When the band of the torsion of OH bonded to Si (one mode per cell) at the reacting site after the step Hf-O-H* + TiCl4 → Hf-O-TiCl3* + HCl (earlier: HfCl4 binds at O-H and loses Cl as HCl, then H2O replaces the grafted group's Cl with OH, releasing HCl (three times)) on (101) surface of α-cristobalite SiO2 with 4.9 Q³ silanols/nm² (lateral cell size 1.6 nm²) is calculated with rev-vdW-DF2 (remark: such values missed their lab check in r2SCAN+rVV10; the product may have lower forms; less sure, as it couples to atoms that were held), the harmonic vibrational wavenumber ν̃ is 513 1/cm.